rev-vdW-DF2 run on (CH3)3CNH2 adsorbate on Ir(111) precovered with acetylacetonate (acac) at an areal density of 3.1 nm⁻², 1.61 nm² cell, acac: acetylacetonate (remark: the layer rearranges into a higher form than its reference, and a lower one may exist; the layer has a lower arrangement that the search missed; the search may have missed a lower arrangement of the layer) finished: net charge of the adsorbed species by Bader analysis = 0.23 e, Δφ on adsorption = -0.11 eV, upper end of the adsorbate's harmonic vibrational spectrum = 3299 1/cm